First-principles data

1. hydroxylated wurtzite ZnO(0001), with 5.6 bridging OH per nm², reaction HfCl4 → HfCl3* + Cl* at a full inhibitor layer of (dimethylamino)trimethylsilane (bound by SiMe3(NMe2) + H* → SiC3H9* + C2H7N; 2.8 per nm²), less one molecule per cell,, 1.44 nm² cell: r²SCAN+rVV10 (remark: the polar slab has an unscreened field) Bader charge on the reacting Zn atom in the transition state 1.27 e, Bader charge on the reacting O atom in the transition state -1.31 e, Bader charge on the reacting Hf atom in the transition state 2.57 e, Bader charge on the reacting Cl atom in the transition state -0.68 e